{"compound": "Cu₃O₅V", "space_group": "C2/m", "method": "r²SCAN+U", "heat of formation [eV per atom]": -1.30}
{"compound": "YTiF6", "space_group": "P-1", "method": "r²SCAN+U", "heat of formation [eV per atom]": -4.04}
{"compound": "Ba₂Mg₃O₅", "space_group": "Pmmm", "method": "DFT (r2SCAN)", "heat of formation [eV per atom]": -2.84}
{"compound": "Al2Ge", "space_group": "P21/m", "method": "DFT (r2SCAN)", "heat of formation [eV per atom]": 0.12}